## SrCaHfIrO6 [I-4, No. 82], uniaxially strained by +1.5% along [100]
MACE-MPA-0 (machine-learned potential) results
energy relative to the unstrained cell: 1.309 meV/atom
uniaxial stress, positive in tension: 2.191 GPa

## Mg3SnZn2O6 [Cm, No. 8]
PBEsol results
mean distance from the Sn site to its 4 nearest neighbours: 2.207 Å

## Mn2ZrO4 [P4_322, No. 95]
r2SCAN results
largest spin moment on one atom: 4.490 μB

## Mg4As2O9 [P-3c1], -2.4% biaxial strain in the (0001) plane
HSE06+D3(BJ) results
remark: doubtful: it includes the strain energy of another functional's geometry
energy relative to the unstrained cell: -12.40 meV/atom